At the r2SCAN meta-GGA level, the (001) surface plane of HfVN2 [Pmmn, #59] (15.3 Å film) shows a surface energy σ of 2.56 J/m2. At the BLYP level, the (001) surface plane of Li9Bi2Sb [Immm, #71] (21.0 Å film) shows a surface energy σ of 0.35 J/m2. According to PW91, the (001) surface plane of clinoenstatite-type MgGeO3 (10.2 Å film) (remark: doubtful: it includes the strain energy of another functional's geometry) has a surface energy σ of 1.08 J/m2. At the GGA-PBEsol level, the (010) surface of Li3AuS2 [Ibam] (11.2 Å film) shows a surface energy σ of 0.57 J/m2. According to GGA-PBEsol, the (100) surface of TiGeSb [P4/nmm] (9.2 Å film) has a surface energy σ of 1.48 J/m2. According to rSCAN, the (010) surface plane of Sn2GeSi [Cm, #8] (8.3 Å film) (remark: doubtful: it includes the strain energy of another functional's geometry) has a surface energy σ of 0.56 J/m2. At the DFT-LDA level, the (111) surface plane of purple plague (Al2Au) (13.9 Å film) (remark: doubtful: it includes the strain energy of another functional's geometry) shows a surface energy σ of 1.23 J/m2. At the r2SCAN meta-GGA level, the (11-20) surface plane of CdZnO2 [P3m1, #156] (8.4 Å film) shows a surface energy σ of 0.82 J/m2. According to GGA-PBEsol, the (11-20) surface plane of AlB2-type CaGa2 (6.5 Å film) (remark: doubtful: it includes the strain energy of another functional's geometry) has a surface energy σ of 1.12 J/m2. At the PET-MAD-S 1.6 (machine-learned potential) level, the (100) surface of NiCo2Si6 [Immm] (5.7 Å film) shows a surface energy σ of 1.80 J/m2. According to GGA-PBEsol, the (001) surface plane of Cs3HF2 [Immm, #71] (6.4 Å film) has a surface energy σ of 0.30 J/m2. According to MACE-MPA-0 (machine-learned potential), the (001) surface of orthorhombic PtSi [Pnma] (9.0 Å film) has a surface energy σ of 1.38 J/m2. According to GGA-PBE, the (001) surface plane of Hf5Te4 [I4/m, #87] (3.8 Å film) has a surface energy σ of 1.06 J/m2. According to PW91, the (110) surface plane of Mg2PtAg [P4/mmm, #123] (8.8 Å film) (remark: doubtful: it includes the strain energy of another functional's geometry) has a surface energy σ of 0.94 J/m2. According to PET-OMat-S (machine-learned potential), the (001) surface plane of LaNiSi2 [Cmcm, #63] (4.1 Å film) has a surface energy σ of 1.26 J/m2. According to r2SCAN meta-GGA, the (100) surface plane of LaRhGe3 [I4mm, #107] (4.4 Å film) has a surface energy σ of 1.07 J/m2. According to DFT-LDA, the (10-10) surface plane of NiAs-type SnCu (10.7 Å film) has a surface energy σ of 1.24 J/m2. At the PET-OMat-S (machine-learned potential) level, the (11-20) surface of Ni2PAs [P-6m2] (7.0 Å film) shows a surface energy σ of 1.02 J/m2. At the GGA-PBEsol level, the (11-20) surface plane of MgGeN2 [P3m1, #156] (9.6 Å film) shows a surface energy σ of 1.16 J/m2. According to GGA-PBEsol, the (010) surface plane of orthorhombic MgSiN2 (12.9 Å film) has a surface energy σ of 2.13 J/m2. At the PET-OMAD-S (machine-learned potential) level, the (110) surface plane of In2PAs [I-42d, #122] (4.2 Å film) shows a surface energy σ of 0.53 J/m2. At the GGA-PBE level, the (001) surface plane of ZrGe2 [Cmcm, #63] (9.4 Å film) (remark: doubtful: it includes the strain energy of another functional's geometry) shows a surface energy σ of 1.15 J/m2. At the TPSS level, the (001) surface plane of B20 RuGe (4.9 Å film) (remark: doubtful: it includes the strain energy of another functional's geometry) shows a surface energy σ of 1.49 J/m2. At the PET-OMat-S (machine-learned potential) level, the (101) surface plane of Zr2Ni [I4/mcm, #140] (10.0 Å film) shows a surface energy σ of 1.63 J/m2.